First-principles data

With DFT (PBEsol), we obtain for N3NaSi2 in Cmc2_1 (uniaxially strained by -0.8% along [010]) (remark: without LO-TO splitting) a highest optical phonon frequency at Γ of 1100 cm^-1.
With r2SCAN meta-GGA, we obtain for As2GaIn in P3m1 (+1.6% (0001) biaxial strain, out-of-plane dimension fixed) (remark: without LO-TO splitting) a highest optical phonon frequency at Γ of 251 cm^-1.
Calculations on Al3GaO6 in R3 (+1.5% (0001) biaxial strain, out-of-plane dimension fixed) with MACE-MPA-0 (machine-learned potential) (remark: without LO-TO splitting) yield a highest optical phonon frequency at Γ of 677 cm^-1.
Calculations on HfRh3 in Pm-3m ((001)-plane biaxial strain: -1.2%) with SevenNet-l3i5 (machine-learned potential) (remark: without LO-TO splitting) yield a highest optical phonon frequency at Γ of 194 cm^-1.
With PET-OMat-S (machine-learned potential), we obtain for BiCu6Ga in Pmm2 (remark: without LO-TO splitting) a highest optical phonon frequency at Γ of 225 cm^-1.
With DFT (PBE), we obtain for Al3P2Sb in P3m1 (remark: without LO-TO splitting) a highest optical phonon frequency at Γ of 424 cm^-1.
Calculations on tetragonal O3PbTi in P4mm (uniaxial ε_[100] = +3%, ε⊥ = 0) with DFT (PBE) (remark: without LO-TO splitting) yield a highest optical phonon frequency at Γ of 768 cm^-1. When unstrained O3PbTi (tetragonal, P4mm) is measured, the highest zone-centre phonon is 794 cm⁻¹ (single crystal, A1(LO3) mode, Raman).
Calculations on hcp Cu in P63/mmc (at 9 GPa) with GFN1-xTB (tight binding) (remark: without LO-TO splitting) yield a highest optical phonon frequency at Γ of 197 cm^-1.